Mg2CuZnO4 (Pmmm) by LAK (remark: doubtful: it includes the strain energy of another functional's geometry) -> energy relative to the composition-weighted average of Mg3ZnO4 and Cu3ZnO4 in their Pmmm forms 6.849 meV/atom